DFT results

Formula, Symmetry, System, Theory, Remark, top zone-centre optical mode [cm⁻¹]
Sr2SbCl, "R-3m, rhombohedral", -, PET-OMat-S (machine-learned potential), without LO-TO splitting, 131
B19 TiPt, Pmma, -1% biaxial strain in the (001) plane, GGA-PBEsol, without LO-TO splitting, 270